DFT results

Pd₆Si (P4/mmm, no. 123), at 6 GPa | HSE | volume: 14.6 Å³/atom
BaYZn2Ga2 (P-3m1) | SevenNet-l3i5 (machine-learned potential) | volume: 24.7 Å³/atom
Y₃Se₄ (R3̄m, no. 166) | rVV10 (remark: without LO-TO splitting) | highest zone-center phonon frequency: 218 cm-1
Ir₄Fe₁₁Mn (Pm3̄m, no. 221), +0.8% biaxial strain in the (001) plane | r²SCAN | volume: 12.9 Å³/atom
Ge₄Sn₂S₃Te₃ (P3m1, no. 156) | B1WC | calculated band gap: 0.51 eV
ordered Pb₂SnS₁.₅Se₁.₅ (Cm, no. 8), -1% biaxial strain in the (100) plane | r2SCANh+SOC | calculated smallest direct gap: 0.471 eV
YbCsF₃ (Pm3̄m, no. 221) | r2SCAN+rVV10 | formation energy: -4.07 eV/atom
ordered In₀.₇₅Ga₀.₂₅As₀.₇₅Sb₀.₂₅ (Amm2, no. 38) | SOGGA11 | lowest optical phonon at the zone centre (negative if imaginary): 14.17 cm⁻¹